Calculated properties

* rhombohedral CsBrF6 (space group R-3m), uniaxial strain ∥ [0001]: +1.5%: DFT-r2SCAN electron effective mass 1.91 m_e
* rhombohedral YMg2SbO6 (space group R3): DFT-r2SCAN electron effective mass 0.46 m_e
* tetragonal Pb2CsF5 (space group I4/mmm): DFT (LDA) electron effective mass 0.42 m_e
* rhombohedral AuCa2O2Cl (space group R-3m), (0001)-plane biaxial strain: -2%: DFT (LDA) electron effective mass 0.47 m_e
* Al3SbO7 (space group R3m): DFT (LDA) electron effective mass 0.47 m_e
* tetragonal SnPbS3 (space group P4/mbm): DFT-r2SCAN (remark: doubtful: the gap is so narrow that the bands may be inverted) electron effective mass 0.22 m_e
* tetragonal MgLiBN2 (space group I-4m2): DFT (LDA) electron effective mass 0.47 m_e
* YTaO4 (space group P-4m2), at 5 GPa: DFT-PBEsol (remark: doubtful) electron effective mass 0.64 m_e
* monoclinic CdLi2Te2 (space group P2_1/m): vdW-DF3-opt1 electron effective mass 0.30 m_e
* orthorhombic Ti2Ba3O7 (space group Imm2), -3% biaxial strain parallel to (010), zero out-of-plane strain: DFT-PBEsol electron effective mass 0.58 m_e
* rhombohedral NbAg3SeTe3 (space group R3m): DFT-HSE06 electron effective mass 1.08 m_e
* tetragonal CuSrSBr (space group P4/nmm): DFT-PBEsol (remark: doubtful: the gap is so narrow that the bands may be inverted) electron effective mass 0.35 m_e
* rhombohedral ZnNaSeH (space group R-3m): DFT-r2SCAN electron effective mass 0.21 m_e
* monoclinic Zn2Ge2As3P (space group C2): DFT-r2SCAN electron effective mass 0.06 m_e
* Hg2PbSiP4 (space group I-4): DFT-HSE06 electron effective mass 0.05 m_e
* orthorhombic SnAsSe (space group Pnna): r2SCAN+rVV10 (remark: doubtful) electron effective mass 0.38 m_e
* monoclinic CdPb5Se6 (space group C2/m): DFT-PBEsol (remark: doubtful) electron effective mass 0.17 m_e
* CsCl-type CsBr (space group Pm-3m), (110)-plane biaxial strain: -2.4%: DFT-PBEsol electron effective mass 0.30 m_e
* triclinic TiCa4N4 (space group P-1), uniaxial strain ∥ [001]: -1%: DFT-PBEsol electron effective mass 0.51 m_e
* orthorhombic Mg3TeSe2 (space group Immm): DFT-PBEsol (remark: doubtful) electron effective mass 0.26 m_e
* rhombohedral C4Cl3CoO4Ge (space group R3): rev-vdW-DF2 electron effective mass 2.46 m_e
* monoclinic InCdLiSe3 (space group Cm), (010)-plane biaxial strain: +3%: DFT-r2SCAN electron effective mass 0.18 m_e
* tetragonal WRb4O5 (space group I4), at the lattice parameters of Cs4WO5: MGGAC electron effective mass 0.66 m_e
* monoclinic LiSeAsS (space group Cm): DFT-PBEsol electron effective mass 0.09 m_e